DFT results

Calculations on Sc2AuAl3 (P6_3/mmc) with PBEsol yield a heat of formation of -0.6 eV per atom.
Calculations on Ti3Nb2MoSi2 (C2) with PBEsol yield a volume per atom of 15 Å³/atom.